First-principles data

Compound & Symmetry & Method & Result \\
\hline
RuZr$_3$O (130) & Cmcm & r²SCAN & work function 3.91 eV \\
InMn$_2$Li & Fm$\bar{3}$m & r²SCAN & net magnetic moment μ 0.00 μB/atom \\